First-principles data

| Compound | Space group | System | Functional | Remark | Result |
|---|---|---|---|---|---|
| InGeTe3 | R-3 | - | TM | doubtful | hole effective mass (harmonic mean over directions) 0.348 m₀ |
| Ba3Sr3Ir3Al2Ga | Cm | +1.6% [010] uniaxial strain, lateral dimensions fixed | PBEsol | - | DOS within ~0.4 eV of EF 0.837 states/eV per atom; strain energy Es 1.422 meV atom⁻¹; tension-positive uniaxial stress 0.788 GPa |